First-principles data

Q: What does r2SCAN give for Be15SiB2C6 (space group Pmmn)?
A: The volumetric mass density is 2.47 g/cm^3, the formation energy with respect to competing phases is 37 meV atom⁻¹ and the crystal binding energy relative to isolated atoms is 5.18 eV atom⁻¹.

Q: What does r2SCAN give for Fe$_{5}$Pt$_{3}$ (space group #139)?
A: The volumetric mass density is 13.22 g/cm^3, the formation energy with respect to competing phases is 43 meV atom⁻¹, the crystal binding energy relative to isolated atoms is 5.28 eV atom⁻¹ and the N(E$_{F}$) is 0.86 per eV per atom.

Q: What does r2SCAN+U give for FeVO$_{3}$ (space group #14)?
A: The volumetric mass density is 5.23 g/cm^3 and the formation energy with respect to competing phases is 50 meV atom⁻¹.

Q: What does r2SCAN give for scandium borate (space group #2)?
A: The volumetric mass density is 3.68 g/cm^3 and the crystal binding energy relative to isolated atoms is 6.84 eV atom⁻¹.
Experiment gives ScBO3 (calcite, R-3c) a density of 3.47 g/cm³ (X-ray).

Q: What does r2SCAN+rVV10 give for HgZn$_{3}$Se$_{3}$S (space group #8)?
A: The volumetric mass density is 5.99 g/cm^3, the formation energy with respect to competing phases is 28 meV atom⁻¹ and the crystal binding energy relative to isolated atoms is 2.81 eV atom⁻¹.

Q: What does r2SCAN+rVV10 give for Cs$_{2}$Ag$_{2}$HgAs$_{2}$ (space group #12) (NSP calculation)?
A: The volumetric mass density is 5.11 g/cm^3 and the crystal binding energy relative to isolated atoms is 2.44 eV atom⁻¹.

Q: What does r2SCAN+U+rVV10 give for CrVF8 (space group Cmcm)?
A: The volumetric mass density is 3.30 g/cm^3 and the formation energy with respect to competing phases is 30 meV atom⁻¹.

Task: estimate the r2SCAN result for Y$_{4}$Fe$_{6}$NiSi$_{9}$ (space group #5).
Answer: volumetric mass density 5.42 g/cm^3, formation energy with respect to competing phases 51 meV atom⁻¹, crystal binding energy relative to isolated atoms 5.13 eV atom⁻¹ and N(E$_{F}$) 0.48 per eV per atom

Q: What does r2SCAN+U+rVV10 give for CoSn$_{2}$O$_{2}$F$_{3}$ (space group #14)?
A: The volumetric mass density is 5.52 g/cm^3.

Task: estimate the r2SCAN result for NbRe$_{2}$Rh$_{5}$ (space group #59).
Answer: volumetric mass density 14.27 g/cm^3, formation energy with respect to competing phases 18 meV atom⁻¹, crystal binding energy relative to isolated atoms 6.47 eV atom⁻¹ and N(E$_{F}$) 0.66 per eV per atom

Q: What does r2SCAN+rVV10 give for platinum(II) sulfide (space group #131)?
A: The volumetric mass density is 10.22 g/cm^3 and the crystal binding energy relative to isolated atoms is 5.12 eV atom⁻¹.
In the lab, it shows a density of 10.04 g/cm³ (300 K) and a cohesive energy of 921 kJ/mol, or 4.77 eV per atom (heats of formation).

Task: estimate the r2SCAN+rVV10 result for Au$_{2}$RuSe$_{3}$ (space group #2).
Answer: volumetric mass density 9.07 g/cm^3, formation energy with respect to competing phases 166 meV atom⁻¹, crystal binding energy relative to isolated atoms 3.88 eV atom⁻¹ and N(E$_{F}$) 0.13 per eV per atom

Q: What does r2SCAN give for BaTi$_{5}$GaN$_{2}$ (space group #107)?
A: The volumetric mass density is 5.62 g/cm^3, the formation energy with respect to competing phases is 325 meV atom⁻¹, the crystal binding energy relative to isolated atoms is 5.02 eV atom⁻¹ and the N(E$_{F}$) is 0.82 per eV per atom.

Task: estimate the r2SCAN+rVV10 result for Y2SbO5 (space group P-1).
Answer: volumetric mass density 5.83 g/cm^3, formation energy with respect to competing phases 49 meV atom⁻¹ and crystal binding energy relative to isolated atoms 6.31 eV atom⁻¹

Task: estimate the r2SCAN+rVV10 result for Zn$_{2}$SnAs$_{2}$Te (space group #156).
Answer: volumetric mass density 5.61 g/cm^3, formation energy with respect to competing phases 42 meV atom⁻¹, crystal binding energy relative to isolated atoms 2.88 eV atom⁻¹ and N(E$_{F}$) 0.02 per eV per atom

Task: estimate the r2SCAN result for SrCu$_{4}$O$_{3}$ (space group #8).
Answer: volumetric mass density 5.86 g/cm^3, formation energy with respect to competing phases 54 meV atom⁻¹ and crystal binding energy relative to isolated atoms 4.35 eV atom⁻¹

Q: What does r2SCAN+U give for CuZnNiO$_{3}$ (space group #2)?
A: The volumetric mass density is 6.28 g/cm^3 and the formation energy with respect to competing phases is 52 meV atom⁻¹.

Q: What does r2SCAN give for Cr$_{4}$Si$_{3}$ (space group #148) (NSP calculation)?
A: The volumetric mass density is 5.91 g/cm^3, the crystal binding energy relative to isolated atoms is 3.94 eV atom⁻¹ and the N(E$_{F}$) is 0.581 per eV per atom.

Task: estimate the r2SCAN+rVV10 result for YCr$_{2}$As$_{3}$ (space group #194).
Answer: volumetric mass density 6.08 g/cm^3, formation energy with respect to competing phases 44 meV atom⁻¹, crystal binding energy relative to isolated atoms 4.34 eV atom⁻¹ and N(E$_{F}$) 0.12 per eV per atom

Task: estimate the r2SCAN+U result for LuCuO3 (space group Cmc21).
Answer: volumetric mass density 8.14 g/cm^3, formation energy with respect to competing phases 80 meV atom⁻¹ and N(E$_{F}$) 0.07 per eV per atom

Q: What does r2SCAN+rVV10 give for boron bismuthide (space group #2)?
A: The volumetric mass density is 8.35 g/cm^3, the formation energy with respect to competing phases is 56 meV atom⁻¹, the crystal binding energy relative to isolated atoms is 4.37 eV atom⁻¹ and the N(E$_{F}$) is 0.15 per eV per atom.

Task: estimate the r2SCAN result for LaCoGe (space group #129).
Answer: volumetric mass density 7.07 g/cm^3, formation energy with respect to competing phases 37 meV atom⁻¹, crystal binding energy relative to isolated atoms 4.78 eV atom⁻¹ and N(E$_{F}$) 0.43 per eV per atom

Q: What does r2SCAN+rVV10 give for NbP2Se7 (space group C2/m)?
A: The volumetric mass density is 4.23 g/cm^3, the formation energy with respect to competing phases is 15 meV atom⁻¹ and the crystal binding energy relative to isolated atoms is 3.62 eV atom⁻¹.

Task: estimate the r2SCAN result for Fe3GaO6 (space group Pna21).
Answer: volumetric mass density 5.27 g/cm^3, formation energy with respect to competing phases 27 meV atom⁻¹ and crystal binding energy relative to isolated atoms 5.15 eV atom⁻¹